The reaction O-H* + Ru(EtCp)2 → O-Ru(EtCp)* + EtCpH (Ru(EtCp)2 = bis(ethylcyclopentadienyl)ruthenium) at a full inhibitor layer of trimethoxy(propyl)silane (bound by Si(nPr)(OMe)3 + H* → SiC5H13O2* + CH4O; 2.8 per nm²), less one molecule per cell, on amorphous SiO2 with 4.1 OH per 100 Å² of surface (1.45 nm² supercell, gas pressure 10 Pa) was studied in transition-state theory on optB88-vdW//r²SCAN+rVV10 (remark: not checked against measurements; one patch of a glass that a learned potential made; the slab has a lower form; with estimated vibrations), where its log10 of the desorption rate constant of the gaseous product in s⁻¹ at 250 °C equals 7.1 and its log10 of the reaction probability per surface collision at 250 °C equals -18.7.

The reaction C11H19O2* + H2 → Hthd + H* at a full inhibitor layer of 2,2,6,6-tetramethyl-3,5-heptanedione (enol) (bound by Hthd + OH* → C11H19O2* + H2O; 1.8 per nm²) on amorphous Al2O3 with 7.2 OH per 100 Å² of surface (1.11 nm² supercell, gas pressure 10 Pa) was studied in transition-state theory on ωB97M-V//r²SCAN+rVV10 (remark: r2SCAN+rVV10 missed its lab check on layers' densities and losses; one patch of a glass that a learned potential made; the slab has a lower form), where its log10 of the desorption rate constant of the gaseous product in s⁻¹ at 250 °C equals 11.7.

Within transition-state theory on HSE06-D3(BJ)//r²SCAN+rVV10, the reaction [C4H9S]* + MoCl5 → Cl* + [C4H9S]MoCl4 at a full inhibitor layer of butanethiol (bound by BuSH + F* → C4H9S* + HF; 4.2 per nm²), less one molecule per cell, on amorphous HfO2 with 6.7 F per nm² (1.19 nm² cell, gas at 10 Pa) (remark: not checked against measurements; one patch of a glass that a learned potential made; the slab has a lower form; with estimated vibrations) is found to have a log10 of the desorption rate constant of the gaseous product in s⁻¹ at 400 °C of 10.5.

The reaction [C4H9O3P]H* + Hf(NEtMe)4 → [C4H9O3P]Hf(NEtMe)3* + HNEtMe (Hf(NEtMe)4 = tetrakis(ethylmethylamido)hafnium) at a full inhibitor layer of butylphosphonic acid (bound by BuPO3H2 → PC4H10O3* + ½ H2; 5.4 per nm²), less one molecule per cell, on clean Cu(111) (1.48 nm² supercell, gas pressure 10 Pa) was studied in transition-state theory on rev-vdW-DF2//r²SCAN+rVV10 (remark: not checked against measurements; a chelated product may be lower; a product has no bond to the surface, and might desorb; the reference layer relaxed to a lower form; the separated products may be too high; with estimated vibrations), where its log10 of the desorption rate constant of the gaseous product in s⁻¹ at 250 °C equals 11.4.